First-principles data

According to DD-RSH-CAM, a Pb substitutional on Si in β-silicon nitride (remark: this charge state isn't settled) has a distance from the Pb atom to its nearest neighbour, N (charge -4) of 2.20 Å and a displacement of the Pb atom from the lattice site (charge -4) of 1.87 Å.